DFT results

- ZrO2 with the monoclinic P21/c structure and dual cation substitution by Mg (6.25%) and Nb (12.5%), zero pressure, one Zr26Nb4Mg2O64 SQS: r2SCAN+rVV10 mean Bader charge of Nb 2.86 e, mean Bader charge of Zr 2.68 e, mean Bader charge of Mg 1.78 e, mean Bader charge of O -1.32 e